First-principles data

Ti2MoRu in Fm-3m
functional: WC
single-crystal elastic constant C44: 58.45 GPa
Poisson's ratio (Hill): 0.341
longitudinal sound velocity vl (polycrystalline): 6.123 km s⁻¹
vt (polycrystal): 3.006 km s⁻¹
elastic Debye temperature θD: 409.2 K